First-principles data

Mg3ZnO4 (Pm-3m)
functional: PET-OMat-S (machine-learned potential)
energy relative to the composition-weighted average of MgO and ZnO in their Fm-3m forms: -5.332 meV atom⁻¹